DFT results

Q: What does HSE06+D3 give for Mo₂SSeTe₂ [Cm]?
A: The computed band-gap energy is 1.27 eV.

Task: estimate the r2SCAN result for substitutional chromium on the iron site (CrFe) in Li₂FeBr₄ [Cmmm] (sublattice concentration 1/4) (remark: doubtful: two programs disagree under PBEsol).
Answer: computed largest energy gap near the Fermi level 0.635 eV

Q: What does HSEsol give for an isolated sheet of ZrPt₂Se₅Te [Cm] (2L) (remark: doubtful)?
A: The E_vac − E_VBM is 5.42 eV.

Task: estimate the LDA result for the (110) surface of AgBi2F8 [C2/m] (3.5 Å film).
Answer: work function Φ 7.11 eV

Task: estimate the LDA result for cubic perovskite STO.
Answer: longitudinal wave speed cL in a polycrystal 8.333 km s⁻¹, S-wave velocity of the polycrystalline material 4.854 km s⁻¹ and ΘD (elastic) 709.6 K
Measurements on SrTiO3 (Pm-3m) find a longitudinal speed of sound of 8.03 km/s (perovskite, isotropic aggregate), a transverse speed of sound of 4.77 km/s (perovskite, isotropic aggregate value) and a Debye temperature of 490 K.

Q: What does r2SCAN give for the (010) surface of PtGeSb [P21/c] (9.7 Å film)?
A: The ⟨dNN⟩ is 2.512 Å, the geometric slab thickness excluding atomic radii is 8.402 Å and the minimum nearest-neighbour distance is 2.401 Å.

Task: estimate the LDA result for a neutral Te-on-Ag antisite (site 2 of 2) in Rb2Ag2ZrSe2Te2 [C2] (36-atom cell) (remark: doubtful: the moment doesn't fit the electron count, so bands are partly filled on this k-mesh).
Answer: total magnetic moment per cell 0.524 μB and maximum atom-resolved spin moment 0.136 μB

Task: estimate the PBEsol result for HfRuGa [P6̄2m].
Answer: cell volume per atom 15.8 Å3/atom

Q: What does HSE06 give for ZrPtNi4 [F-43m]?
A: The electronic density of states near the Fermi level (within about 0.4 eV) is 0.552 states/eV per atom, the Voigt–Reuss–Hill shear modulus is 97.26 GPa, the modulus of elasticity (Hill average) is 253.6 GPa, the elastic stiffness constant C11 is 341.1 GPa, the elastic stiffness constant C12 is 153.0 GPa and the elastic stiffness constant C44 is 99.46 GPa.

Q: What does HSE06 give for the (010) surface of YTaN2O [Pmc21] (6.1 Å film)?
A: The electron affinity is 3.24 eV.

Q: What does PBEsol give for substitutional gallium on the boron site (GaB) (site 2 of 2) in AlB₂P₃ [P6₃mc] (sublattice concentration 1/16)?
A: The electronic density of states near the Fermi level (within about 0.4 eV) is 0.080 states/eV per atom.

Task: estimate the PBEsol result for a neutral missing copper atom (VCu) in NaCuClI [P3m1] (supercell of 36 atoms).
Answer: average nearest-neighbor outward relaxation at the defect site 0.217 Å and greatest distance moved by any host atom 0.815 Å

Task: estimate the HSE06 result for substitutional boron on the carbon site (BC) (next to 2 Ti and 4 Zr) in ZrTi₂C₃ [I4/mmm] (sublattice concentration 1/15).
Answer: electronic density of states near the Fermi level (within about 0.4 eV) 0.124 states/eV per atom

Q: What does r2SCAN give for the neutral hydrogen interstitial (Hᵢ) in Y₃PtZn₂ [P3̄m1] (supercell of 36 atoms)?
A: The electronic density of states near the Fermi level (within about 0.4 eV) is 0.531 states/eV per atom.

Q: What does PBEsol give for Mg2CuAl [P4mm]?
A: The formation energy per atom is -0.06 eV atom⁻¹.

Q: What does r2SCAN give for S substituting for Te in Cu2ZnAlTe4 [I-42m] (1 in 16)?
A: The lattice constant a is 5.902 Å, the unit-cell parameter c is 12.14 Å, the mean dopant-site bond length (CN = 4) is 2.328 Å and the change in average atomic volume is -2.289 %.

Q: What does HSE06 give for a neutral missing zinc atom (VZn) in Y₈IrZn₂ [P1̄] (supercell of 33 atoms)?
A: The electronic density of states near the Fermi level (within about 0.4 eV) is 0.636 states/eV per atom.

Task: estimate the r²SCAN+SOC result for Sc₄SeS₂ [R3̄m].
Answer: electronic density of states near the Fermi level (within about 0.4 eV) 0.603 states/eV per atom

Q: What does PBEsol give for Nb2NiPtSi4 [P-4m2]?
A: The computed band-gap energy is 0.00 eV.

Q: What does PET-OMat-S (machine-learned potential) give for InGa4P5 [R3m]?
A: The formation energy per atom is -0.36 eV atom⁻¹.

Q: What does HSE06 give for the neutral oxygen interstitial (Oᵢ) in Ca₂Pd₆Sn [P3̄] (27-atom supercell, referenced to the pure elements) (remark: doubtful: it includes the strain energy of another functional's geometry)?
A: The defect formation energy is -1.00 eV.

Q: What does r2SCAN give for Si₂GeSn [Ama2]?
A: The ΘD (elastic) is 361.4 K.

Q: What does PBEsol+U give for AgCuF₆ [R3̄] (remark: doubtful: the run may have ended in a false, metastable or unconverged electronic or spin state)?
A: The maximum atom-resolved spin moment is 0.018 μB.

Q: What does LDA give for Sn substituting for Si (site 2 of 2) in WTiSi2C4 [P3m1] (5.56% Sn) (remark: doubtful: the cells may differ in a second way, such as a distortion that only some of them made, so their differences needn't come from the stated change)?
A: The electronic density of states near the Fermi level (within about 0.4 eV) is 0.257 states/eV per atom.